DFT (r2SCAN) gives Cs2K3NaH4F2 in C2 (+1.5% equibiaxial strain in (001)) an a of 6.633 angstrom, a b lattice parameter of 13.71 angstrom, a length of lattice vector c of 6.451 angstrom, a density ρ of 2.611 g/cc, a mean nearest-neighbour (NN) spacing of 2.573 angstrom and a shortest Na–neighbor distance in the first coordination shell of 2.305 angstrom.